DFT (r2SCAN) run on O3-NaO₂Sc finished: density ρ = 3.56 g cm⁻³, energy above the convex hull of competing phases = -195 meV per atom, energy of cohesion = 5.81 eV per atom
DFT-PBE run on S₂Ti in C2/m finished: density ρ = 3.15 g cm⁻³, energy above the convex hull of competing phases = 68 meV per atom, energy of cohesion = 5.04 eV per atom; vs experiment: S2Ti (C6, P-3m1): density = 3.27 g/cm³; S2Ti (CdI2 type, P-3m1): cohesive energy = 326.2 kcal/mol, or 4.715 eV per atom
r2SCAN+rVV10 run on Fe(TeO3)F in P21/c finished: density ρ = 5.29 g cm⁻³, energy above the convex hull of competing phases = -24 meV per atom, energy of cohesion = 4.47 eV per atom
r2SCAN+rVV10 run on F₅HgK₂Rb in C2/c finished: density ρ = 4.80 g cm⁻³, energy of cohesion = 3.36 eV per atom
r2SCAN+U run on Cr₂Li₃O₅ in P1 finished: density ρ = 3.98 g cm⁻³
DFT (r2SCAN) run on CuLaOS in P4/nmm finished: density ρ = 6.15 g cm⁻³, energy above the convex hull of competing phases = -21 meV per atom, energy of cohesion = 5.67 eV per atom; vs experiment: density = 6.14 g/cm³ (measured density)
r2SCAN+U run on Fe₂LiNbO₆ in Fdd2 finished: density ρ = 4.70 g cm⁻³, energy above the convex hull of competing phases = 108 meV per atom
DFT (r2SCAN) run on Ba₂HgMoO₆ in R-3 finished: density ρ = 7.38 g cm⁻³, energy above the convex hull of competing phases = 80 meV per atom, energy of cohesion = 5.01 eV per atom
r2SCAN+U run on Fe₂O₇Sr₃ in I4/mmm finished: density ρ = 5.41 g cm⁻³, energy above the convex hull of competing phases = -3 meV per atom, D(EF) = 0.09 per eV per atom
DFT (r2SCAN) run on wurtzite-derived orthorhombic N₂SnZn in Pna2₁ finished: density ρ = 6.53 g cm⁻³, energy above the convex hull of competing phases = -69 meV per atom, energy of cohesion = 3.64 eV per atom
DFT (r2SCAN) run on MnS₄Sn₃ in Pmn2₁ finished: density ρ = 4.44 g cm⁻³, energy above the convex hull of competing phases = 41 meV per atom, energy of cohesion = 3.71 eV per atom
DFT-PBE run on CaNi₂Si in Pmmn finished: density ρ = 4.48 g cm⁻³, energy above the convex hull of competing phases = -47 meV per atom, energy of cohesion = 4.54 eV per atom, D(EF) = 0.41 per eV per atom
DFT (r2SCAN) run on LiMnN in Fddd finished: density ρ = 4.20 g cm⁻³, energy of cohesion = 3.73 eV per atom
r2SCAN+rVV10 run on ilmenite-type LiNbO₃ in R-3 finished: density ρ = 4.48 g cm⁻³, energy above the convex hull of competing phases = 36 meV per atom, energy of cohesion = 6.19 eV per atom; vs experiment: LiNbO3 (trigonal, R3c): density = 4655 kg/m³ (298 K)
DFT (r2SCAN) run on H₇Ta₉ in Imm2 finished: density ρ = 15.13 g cm⁻³, energy of cohesion = 5.70 eV per atom, D(EF) = 0.21 per eV per atom
DFT (r2SCAN) run on BO₄Ta in I4₁/amd finished: density ρ = 8.00 g cm⁻³, energy above the convex hull of competing phases = -68 meV per atom, energy of cohesion = 7.18 eV per atom; vs experiment: density = 7.86 g/cm³ (behierite)